Calculated properties

1. a Si dangling bond (backed by two Si and one O) near the interface of HfO2/SiO2 on Si(001), 0.6 Å into the Si from interface 1, the upper (001) face of Si against SiO2, total charge 0, reaction: Si-F + H2O → Si-OH + HF: r2SCAN (remark: one path at one site in one model; not checked against measurements) initial state (IS) energy with the noninteracting neutral passivated defect and H$_{2}$O gas molecule as the reference 1.00 eV, E(TS) w.r.t. isolated passivated site (q = 0) + gas-phase H$_{2}$O 2.22 eV, final-state energy E$_{FS}$ measured from the neutral passivated site and gas-phase H$_{2}$O at infinite separation -0.54 eV
2. Si dangling bond with two N and one O back bonds near the Si(001)/Si$_{4}$O$_{5}$N$_{2}$ interface, 4.1 Å into the amorphous Si4O5N2 from interface 1, total charge 0, reaction: Si-F + H2O → Si-OH + HF: HISS (remark: one path at one site in one model; an end point may not be fully relaxed; not checked against measurements) initial state (IS) energy with the noninteracting neutral passivated defect and H$_{2}$O gas molecule as the reference -0.11 eV, E(TS) w.r.t. isolated passivated site (q = 0) + gas-phase H$_{2}$O 1.72 eV